single Ir adatom at an A-type step on Ir(111) with Ti in every other edge site by RPBE (remark: the added element's arrangement is assumed) => total-energy difference, adatom at the base of the step minus adatom on the terrace -1.466 eV
CoSi (space group P213), freestanding (100) thin film (t = 0.44 nm), 8 atomic layers, both faces Co/Si-terminated and cut 0.87 Å above the next Co/Si layer by PBEsol on rescaled r2SCAN geometries (remark: this method missed its lab check on elements' work functions; the relaxation wasn't fully converged) => Φ 4.69 eV
bare anatase TiO2(101) surface, reaction Ti* + 2 Al(CH3)3(g) → [2 Al in Ti's place, with 2 CH3 adsorbed]* + Ti(CH3)4(g) at a top Ti atom (originally bonded to 5 O), 1.55 nm² cell by ωB97M-V//r2SCAN+rVV10 (remark: not checked against measurements; a state may be metastable) => ΔE of the conversion reaction -1.59 eV
loss of one F atom from adsorbed SiHF2 to the surface, forming SiHF* and F*, on Si-terminated CoSi2(111) by harmonic transition-state theory on r2SCAN+rVV10//rev-vdW-DF2 (remark: the same calculation in rev-vdW-DF2 missed its lab check on barriers) => log10(k_f/s⁻¹) at 200 °C 7.6, log10(k_f/s⁻¹) at 300 °C 8.5, log10(k_f/s⁻¹) at 400 °C 9.1, lg(k_rev/s⁻¹) at 300 °C, site-normalised, unit coverages 9.6
pseudomorphic Fe on graphene by DFT (PBEsol) (remark: the same calculation in r2SCAN+rVV10 missed its lab check on wetting) => incremental formation energy per atom of layer 1 vs. unstrained bulk metal (negative values indicate wetting) 1.78 eV, formation energy per atom of monolayer 2 relative to the unstrained bulk metal -0.04 eV, formation energy per atom of monolayer 3 relative to the unstrained bulk metal 0.14 eV, excess surface energy of the monolayer-covered substrate over the bare substrate, bulk-metal reference 5.44 J/m2, binding energy per atom of the first monolayer relative to free atoms (positive = bound) 3.88 eV
TiF4 (space group Pnma) by r2SCAN+rVV10//rev-vdW-DF2 (remark: not checked against measurements; has imaginary modes) => harmonic formation enthalpy at 298 K relative to solid Ti and gaseous F2 at 1 bar -3.637 eV atom⁻¹
WHOCl3* + H* → WOCl3* + H2* on W(110) by optB88-vdW//rev-vdW-DF2 (remark: the same calculation in rev-vdW-DF2 missed its lab check; the barrier may be far too high, as the path may not begin at the reactant's lowest pose; only an estimate, as no saddle converged) => activation barrier with respect to the separately adsorbed reactants 0.82 eV
vapor-phase elimination of atomic Cl from SnCl2(OH2) to give SnCl(OH2) by ωB97M-V//ωB97X-D3(BJ) (remark: not checked against measurements) => BDE(0 K) 4.17 eV
CuAu-type InGaAs2, substitutional silicon impurity at the indium site, an ordered alloy, in its lowest form at each charge by DD-r2SCAN (remark: not checked against measurements) => V_rel (q = +1, E_F = VBM) -13.1 Å^3, V_rel (q = +1, E_F = CBM) 2.8 Å^3, biaxial strain coefficient of the formation energy ((001) plane, tensile strain positive) in charge state +1, Fermi energy at the valence-band maximum 3 meV/%, dE_f/dε under uniaxial stress ∥ [100] (tetragonal setting, tensile ε > 0, charge state +1, E_F = E_VBM) 1 meV/%
β-Si3N4(0001) with 6.0 NH2 and 6.0 NH per nm², band of the antisymmetric N-H stretch of NH2 bonded to Si (one mode per cell) at the reacting site after the step Mo(CO)6 → Mo(CO)5* + CO, 1.5 nm² cell by DFT (PBEsol) (remark: not checked against measurements; the product may have lower forms) => out-of-plane IR intensity per cell 0.7 km/mol
elementary step cyclo[CH(O)CH2CH2CHCHCH2CH2CH]* → 1,5-COD* + O* over Cu(111), cod: 1,5-cyclooctadiene by r2SCAN+rVV10//rev-vdW-DF2 (remark: the same calculation in rev-vdW-DF2 missed its lab check) => forward activation barrier from the adsorbed reactant 0.74 eV
polar orthorhombic (Pca21) HfO2 with Ca on 3.12% of the cation sites and compensating vacancies on 1.56% of the O sites, clamped to the polar phase's (111) plane at +1% biaxial strain, in its own lowest orientation, one quasi-random Hf31CaO63 cell by DFT-LDA (remark: not checked against measurements) => relative energy (polar Pca2_1 film = 0) 0.0 meV per formula unit
a-InGaZnO (In:Ga:Zn = 5:1:6), O atom (bonded to 1 In and 3 Zn; 3.11 Å from the defect) at an O vacancy holding one H (charge -1; as H on metal; the missing O was bonded to 1 In, 1 Ga and 2 Zn; nearest metals Zn at 2.0 Å, In at 2.1 Å, Zn at 2.3 Å, Ga at 2.4 Å and Zn at 2.9 Å) by r2SCAN meta-GGA (remark: not checked against measurements; a learned potential made the glass; it may ionize in a larger cell; metals trap two of the electrons, and in HSE06 such forms are almost never as stable as charge +1; without the cell's charged background, about 0.2 eV higher per unit of positive charge; with the core hole its sign may differ) => O 1s XPS binding energy shift (initial-state approximation) referenced to the mean of all O sites in the defect-free film 0.06 eV, O 1s binding energy shift without final-state effects, relative to the same atom in the absence of the defect 0.08 eV
H-terminated Si(111) (one H per top-layer Si atom), F atom (in HF, which has no bond to the surface; bonded to H; donating an H bond to F) of reacted XeF2 (split into Xe (with no bond to the surface), F (on Si) and HF (with H from the slab, with no bond to the surface)), coverage 0.87 per nm² by HSE06 ΔSCF on r2SCAN+rVV10 geometries (remark: not checked against measurements; other products may be lower) => ΔBE(F 1s) vs. F bonded to Xe in XeF2(g) -0.03 eV
amorphous Al2O3 surface at a coverage of 7.2 F atoms per nm², F atom (bonded to C; one of 2 alike) of intact adsorbed CHF3, coverage 0.90 per nm² by r2SCAN ΔSCF on r2SCAN+rVV10 geometries (remark: not checked against measurements; one small patch, and a learned potential made the glass; the surface is metastable, as it has a lower form) => ΔBE(F 1s) vs. F bonded to C in CHF3(g) 0.74 eV, initial-state contribution to the fluorine 1s chemical shift from fluorine bonded to carbon in CHF3 vapour 1.54 eV, screening contribution to the F 1s binding energy shift with respect to F bound to C in gaseous CHF3 -0.80 eV
Al3Lu (space group Pm-3m), native aluminum interstitial, in an open site, not as a dumbbell, lowest such form found by r2SCAN + dilute-defect thermodynamics (remark: not checked against measurements) => apparent activation energy of defect formation at 300 °C in the perfectly stoichiometric compound 2.02 eV, effective formation energy at 300 °C with 0.2 at.% excess Al 1.58 eV, effective formation energy at 300 °C with 0.2 at.% excess Lu 2.58 eV
N_O-H complex near the a-HfO2/a-InGaZn4O7 interface, 0.5 Å into the amorphous InGaZn4O7 from interface 1 by HSE06 hybrid DFT (remark: one site in one model; the passivant doesn't stay bonded at the defect; its depth differs with its charge) => net spin polarization N↑ − N↓ in charge state +4 0.00 Bohr magnetons
HfSb (space group P213), r2SCAN structure by HSE06 hybrid DFT => ρ₀ × λ, isotropic constant electron mean free path 18.1 ×10⁻¹⁶ Ω m²
gas-phase dissociation Hf(vinyl)Cl3 → HfCl3 + C2H3 by ωB97M-V//ωB97X-D3(BJ) (remark: not checked against measurements) => BDE(0 K) 3.75 eV
layered hexagonal (held flat) GaN with Yb on 25% of the cation sites, stress-free, one quasi-random Ga36Yb12N48 cell by DFT (PBEsol) (remark: not checked against measurements) => lattice parameter a 3.469 Å, cell length c 4.692 Å
MoO2(NH) on β-Mo2N(001) with both Mo and N atoms in the terminating layer by rev-vdW-DF2 => Bader net charge Q_ads -1.29 e, work-function difference between the surface with and without the adsorbate, one adsorbate per 1.08 nm² 0.18 eV, highest harmonic vibrational frequency of the adsorbate 3414 cm-1
gaseous Fe(iPr-fmd)2, iPr-fmd: N,N'-diisopropylformamidinato by PBE0-D3(BJ) => permanent electric dipole moment 0.01 D, HOMO eigenvalue -5.30 eV, calculated E_gap (HOMO-LUMO) 4.81 eV, zero-point vibrational energy 1132.6 kJ/mol, standard entropy S° at 298 K 714 J/(mol K), harmonic vibrational frequency of the most intense IR band 1623 cm-1
bare m-HfO2(-111) surface, C atom (in C2H3O2; bonded to 2 O and C) of reacted acetic acid (split into C2H3O2 (on Hf) and H (on O)), coverage 0.76 per nm² by PBEsol ΔSCF on r2SCAN+rVV10 geometries (remark: not checked against measurements; other products may be lower; less sure, as electrons probably drifted into a level that the hole pulls down) => C 1s core-level shift (CLS) from the line of C with bonds to 2 O and to C in gas-phase AcOH -1.34 eV
aqueous cleavage of the B-O bond of [B(OH)2F-OSiH3]⁻ (a cluster model of borosilicate glass) by H3PO4, 3 further explicit waters, etchant at 1 mol/L, dissociative path by ωB97M-V/SMD//B3LYP-D4 (remark: this method missed its lab check) => Gibbs energy change ΔG for forming the prereaction complex from the separated reactants at 25 °C -0.2 kJ/mol, Gibbs energy of the first transition state relative to the separated reactants (B-O breaks and H transfer, 25 °C) 32.2 kJ/mol, G(intermediate) − G(separated reactants) at 25 °C (bond cleaved, no new bond in its place) 4.2 kJ/mol, free energy of the second transition state (formation of the B–O bond) relative to the isolated reactants at 25 °C 25.3 kJ/mol, ΔG(separated reactants → product complex) at 25 °C -1.3 kJ/mol